DFT results

| Compound | System | Method | Remark | Result |
|---|---|---|---|---|
| methylated amorphous SiO2 (a model of SiOCH), with 2.8 Si-CH3 and 1.4 OH per nm² | (1,3-cyclohexadiene)(p-cymene)ruthenium adsorbed on a full inhibitor layer of bis(dimethylamino)dimethylsilane (bound by SiMe2(NMe2)2 + H* → SiC4H12N* + C2H7N; 0.7 per nm²), 1.45 nm² cell | r2SCAN+rVV10 | not checked against measurements; one patch of a glass that a learned potential made; the slab may have a lower form | molecular adsorption energy (negative if bound) -0.84 eV |
| the gas-phase reaction ZrCl3(acac) → ZrCl3 + acac | acac: acetylacetonato | PBE0-D3(BJ) | - | shortest Zr-O distance to the leaving ligand in the reactant 2.062 Å; longest Zr-O distance to the leaving ligand in the reactant 2.127 Å; total Wiberg-Mayer bond order to the leaving ligand 1.12; Bader charge on the leaving ligand in the reactant -0.62 e; electronic dissociation energy to unrelaxed fragments 606 kJ/mol |